According to LDA, HfPtSi (space group Pnma) has a calculated band gap of 0.0 eV.

According to r²SCAN, rhombohedral PdRuF₆ (space group R3̄) ((0001) in-plane biaxial strain of -1%) has a lattice constant a of 4.980 Å, a lattice constant c of 14.31 Å, a density of 5.208 g/cm³, a mean distance to the nearest neighbour of 1.953 Å, a shortest distance from Pd to its first shell of neighbours of 2.155 Å and a longest distance from Pd to its first shell of neighbours of 2.155 Å.

According to PBEsol, orthorhombic Ni₃Ag (space group Pmm2) has a volume of 12 Å³ per atom.

At the MACE-MPA-0 (machine-learned potential) level, trigonal ordered PbSn₂Se₂.₅Te₀.₅ (space group P3m1) shows a bulk modulus of 42 GPa.

At the PET-MAD-S 1.6 (machine-learned potential) level, trigonal ordered YIn₁.₅Ga₁.₅N₄ (space group P3m1) shows a volume of 15 Å³ per atom.

At the HSE06 level, monoclinic BiAlPAs (space group Cc) shows a calculated band gap of 0.9 eV.

According to r²SCAN, orthorhombic BaPb₃SbSe₂Br (space group Immm) (remark: doubtful: the cell and its end members may not have kept one structure) has an energy of mixing from Ba4SbSe2Br and Pb4SbSe2Br in the I4/mmm structure of 12.43 meV/atom.

According to r²SCAN, rhombohedral ordered Cd₀.₂₅Mg₀.₇₅O (space group R3m) has a hole mass (harmonic mean over directions) of 1.256 m_e.

According to r²SCAN, Sc3YAl8 (space group P3m1) has a resistivity from phonons at 300 K (in the basal plane) of 20.37 μΩ cm, a resistivity from phonons at 300 K (along c) of 18.65 μΩ cm, an electron-phonon coupling constant λ of 0.270 and an electrons' mean free path at 300 K of 8.514 nm.

According to B3LYP, orthorhombic Al₂NP (space group Pmn2₁) (at 6 GPa) has a calculated band gap of 1.6 eV.

At the rVV10 level, monoclinic MgOCl (space group C2/m) (remark: doubtful) shows a hole mass (harmonic mean over directions) of 1.703 m_e.

According to PBEsol, hexagonal ordered ZrPtGa₀.₅Al₀.₅ (space group P6̄m2) has a lowest optical phonon at the zone centre (negative if imaginary) of 63.63 cm⁻¹.